Calculations on S4 Se2 V3 in P-3m1, No. 164 with PBE+D3(BJ) yield a lattice constant a of 3.201 Å, a lattice constant c of 17.25 Å, a density of 4.763 g/cm³, a mean distance to the nearest neighbour of 2.368 Å, a shortest distance from V to its first shell of neighbours of 2.328 Å and a longest distance from V to its first shell of neighbours of 2.476 Å.

With DFT-PBEsol, we obtain for PbCaTi2O6 in P4/mmm (at 1.5 GPa) a lattice constant a of 3.868 Å, a lattice constant c of 7.747 Å, a density of 6.288 g/cm³, a mean distance to the nearest neighbour of 2.082 Å, a shortest distance from Ti to its first shell of neighbours of 1.898 Å and a longest distance from Ti to its first shell of neighbours of 1.976 Å.

With DFT-PBEsol, we obtain for Ag1 Cl2 Na1 in P-3m1, No. 164 (-2.25% biaxial strain in the (0001) plane) a lattice constant a of 3.846 Å, a lattice constant c of 19.36 Å, a density of 4.055 g/cm³, a mean distance to the nearest neighbour of 2.740 Å, a shortest distance from Cl to its first shell of neighbours of 2.719 Å and a longest distance from Cl to its first shell of neighbours of 2.770 Å.

Calculations on ordered Mg0.25Cd0.5Hg0.25Te in Cm, No. 8 (-2.4% uniaxial strain along [001]) with DFT-PBEsol yield a lattice constant a of 15.29 Å, a lattice constant b of 4.638 Å, a lattice constant c of 7.715 Å, a density of 5.931 g/cm³, a mean distance to the nearest neighbour of 2.785 Å and a shortest distance from Te to its first shell of neighbours of 2.774 Å.

Calculations on O5 Sn1 W1 in Pmm2, No. 25 with DFT (r2SCAN) yield a lattice constant a of 3.814 Å, a lattice constant b of 13.44 Å, a lattice constant c of 3.831 Å, a density of 6.471 g/cm³, a mean distance to the nearest neighbour of 1.884 Å and a shortest distance from O to its first shell of neighbours of 1.773 Å.

With DFT (r2SCAN), we obtain for ordered HfVSi1.5Ge0.5 in Pm, No. 6 (+2.4% biaxial strain in the (001) plane) a lattice constant a of 5.166 Å, a lattice constant b of 3.724 Å, a lattice constant c of 6.977 Å, a density of 8.120 g/cm³, a mean distance to the nearest neighbour of 2.525 Å and a shortest distance from V to its first shell of neighbours of 2.519 Å.

With PBE+D3(BJ), we obtain for anti-litharge cuprous iodide a lattice constant a of 4.022 Å, a lattice constant c of 6.216 Å, a density of 6.288 g/cm³ and a mean distance to the nearest neighbour of 2.646 Å. Measurements on CuI (marshite, F-43m) find a density of 5.62 g/cm³ (298 K).

Calculations on tungsten(IV) oxide (WO2) in P63/mmc, No. 194 with PBE+D3(BJ) yield a lattice constant a of 2.831 Å, a lattice constant c of 10.04 Å, a density of 10.29 g/cm³, a mean distance to the nearest neighbour of 2.051 Å and a shortest distance from W to another atom of 2.051 Å. As measured, WO2 (δ, P21/c) has a density of 10.82 g/cm³ (theoretical (X-ray) density).

Calculations on Co3 Fe1 in Pm-3m, No. 221 with DFT-PBEsol yield a lattice constant a of 3.484 Å, a density of 9.135 g/cm³ and a mean distance to the nearest neighbour of 2.464 Å.

With DFT-PBE, we obtain for Ge2 Ni1 Pd1 in P21/m, No. 11 (-0.5% biaxial strain in the (001) plane) a lattice constant a of 5.578 Å, a lattice constant b of 3.539 Å, a lattice constant c of 6.137 Å, a density of 8.508 g/cm³, a mean distance to the nearest neighbour of 2.418 Å and a shortest distance from Ni to its first shell of neighbours of 2.357 Å.

With DFT-PBEsol, we obtain for Ca6 Hf1 O8 in Fm-3m, No. 225 a lattice constant a of 9.486 Å, a density of 4.256 g/cm³ and a mean distance to the nearest neighbour of 2.240 Å.

With r²SCAN+D3(BJ), we obtain for Sn2Te3S in Cm (+3% biaxial strain in the (010) plane) a lattice constant a of 27.59 Å, a lattice constant b of 3.902 Å, a lattice constant c of 7.164 Å, a density of 5.794 g/cm³, a mean distance to the nearest neighbour of 2.802 Å and a shortest distance from Te to its first shell of neighbours of 2.909 Å.

Calculations on ordered SnZr0.5Ti0.5O3 in Pmm2, No. 25 (+1% uniaxial strain along [001]) with DFT-PBE yield a lattice constant a of 3.946 Å, a lattice constant b of 7.825 Å, a lattice constant c of 4.707 Å, a density of 5.398 g/cm³, a mean distance to the nearest neighbour of 2.003 Å and a shortest distance from Ti to its first shell of neighbours of 1.716 Å.

With DFT-PBEsol, we obtain for K2NiF4 in I4/mmm (+2.4% biaxial strain in the (001) plane) a lattice constant a of 4.101 Å, a lattice constant c of 12.76 Å, a density of 3.294 g/cm³, a mean distance to the nearest neighbour of 2.169 Å, a shortest distance from F to its first shell of neighbours of 1.970 Å and a longest distance from F to its first shell of neighbours of 2.051 Å. In the lab, unstrained K2NiF4 (K2NiF4 type, I4/mmm) shows a = 4.006, c = 13.076 Å (298 K).

Calculations on Cr1 Mo2 N6 Ta3 in C2/m, No. 12 (-0.75% biaxial strain in the (001) plane) with DFT-PBE yield a lattice constant a of 14.73 Å, a lattice constant b of 2.879 Å, a lattice constant c of 5.718 Å, a density of 11.92 g/cm³, a mean distance to the nearest neighbour of 2.155 Å and a shortest distance from N to its first shell of neighbours of 2.123 Å.

With DFT-PBE, we obtain for a two-dimensional crystal of Bi1 Sb1 Se1 Te2 a lattice constant a of 4.293 Å, a mean distance to the nearest neighbour of 3.003 Å and a height between the outermost atoms of 7.359 Å.

With DFT-PBE, we obtain for B3 C1 Mn1 Pr1 in Pbam, No. 55 a lattice constant a of 5.886 Å, a lattice constant b of 11.31 Å and a lattice constant c of 3.628 Å.

Calculations on Mo1 Re1 Se4 in P-6m2, No. 187 with rev-vdW-DF2 yield a lattice constant a of 3.297 Å, a lattice constant c of 12.88 Å, a density of 8.190 g/cm³ and a mean distance to the nearest neighbour of 2.537 Å.

Calculations on MgSnSeTe in P-6m2 (at 1 GPa) with r²SCAN+rVV10 yield a lattice constant a of 4.441 Å, a lattice constant c of 16.05 Å, a density of 4.236 g/cm³, a mean distance to the nearest neighbour of 2.697 Å, a shortest distance from Mg to its first shell of neighbours of 2.642 Å and a longest distance from Mg to its first shell of neighbours of 2.688 Å.

With DFT-PBEsol, we obtain for ordered Ta0.5Nb0.5W in P2/m, No. 10 (-1% uniaxial strain along [100]) a lattice constant a of 2.751 Å, a lattice constant b of 4.547 Å, a lattice constant c of 5.324 Å, a density of 16.23 g/cm³, a mean distance to the nearest neighbour of 2.751 Å and a shortest distance from Ta to its first shell of neighbours of 2.751 Å.

With DFT-PBE, we obtain for antifluorite Li2Te in Fm-3m a lattice constant a of 6.515 Å, a density of 3.399 g/cm³, a mean distance to the nearest neighbour of 2.821 Å, a shortest distance from Li to its first shell of neighbours of 2.821 Å and a longest distance from Li to its first shell of neighbours of 2.821 Å. Experiment gives Li2Te (Fm-3m) a = 6.517 Å (antifluorite) and a density of 3.39 g/cm³ (fluorite, X-ray).

Calculations on Al2 Cu2 Ga1 in P3m1, No. 156 with DFT-PBEsol yield a lattice constant a of 4.102 Å, a lattice constant c of 4.966 Å, a density of 5.755 g/cm³, a mean distance to the nearest neighbour of 2.450 Å, a shortest distance from Al to its first shell of neighbours of 2.446 Å and a longest distance from Al to its first shell of neighbours of 2.943 Å.

Calculations on NaCuH2S2 in Pccm (+0.5% biaxial strain in the (010) plane) with DFT (r2SCAN) yield a lattice constant a of 4.709 Å, a lattice constant b of 6.512 Å, a lattice constant c of 6.410 Å, a density of 2.579 g/cm³, a mean distance to the nearest neighbour of 1.760 Å and a shortest distance from S to its first shell of neighbours of 1.353 Å.

Calculations on Al1 Ga2 P3 in I-4m2, No. 119 (-0.8% biaxial strain in the (001) plane) with DFT-PBE yield a lattice constant a of 3.864 Å, a lattice constant c of 16.61 Å, a density of 3.473 g/cm³, a mean distance to the nearest neighbour of 2.375 Å, a shortest distance from P to its first shell of neighbours of 2.374 Å and a longest distance from P to its first shell of neighbours of 2.380 Å.